Calculated properties

At the r2SCAN level, Pd3Ag2 (R-3m) shows an energy of formation of 0.0 eV per atom.
At the r2SCAN level, MgH$_4$C$_4$O$_6$ (C2/c, No. 15) shows an energy of formation of -1.2 eV per atom.
At the r2SCAN level, CsLiCeO3 (Cmcm) shows an energy of formation of -2.7 eV per atom.
At the r2SCAN level, PtNiV (Imm2, No. 44) shows an energy of formation of -0.5 eV per atom.